Simulation summary

Crystal	Symmetry	Theory	Formation energy from the elements [eV/atom]
tetragonal MnPd<sub>8</sub>	I4/mmm	r²SCAN	-0.18